At the HSE06 hybrid DFT level, orthorhombic Al6GaP2As5 [Imm2, no. 44] shows a theoretical minimum direct energy gap of 2.128 eV.
According to PET-MAD-S 1.6 (machine-learned potential), Ba2GaBi2 [Cmc21] has an average volume per atom of 40.3 Å³ per atom.